Simulation summary

RPBE//PBE0-D3(BJ) gives the gas-phase reaction AlF → Al + F (remark: not checked against measurements) a reaction enthalpy at 298 K of 650.9 kJ mol⁻¹.

PBE0-D3(BJ)//ωB97X-D3(BJ) predicts that the gas-phase ligand exchange TiCpCl3 + Al(CH3)3 → Ti(CH3)CpCl2 + Al(CH3)2Cl (remark: not checked against measurements) has an enthalpy of reaction at 298 K of -7.8 kJ mol⁻¹.